TiN in Fm-3m, cleavage through a sheet of interstitial C in the (100) plane, 2.79 C per nm² or 1 per 4 primitive cells of the plane, neutral cell, cut between atomic planes 2.12 Å apart, with Ti and N outermost on both sides | PBEsol on rescaled r2SCAN geometries (remark: not checked against measurements; on the face the guest exchanges with a host atom) | change in relaxed cleavage energy per carbon atom (energy of segregation from the crystal to the cleaved surface, negative means embrittlement): -3.76 eV | relative change in relaxed W_sep vs. the pure crystal: -57.3 % | relaxed W_sep (total for the two surfaces): 1.272 J m-2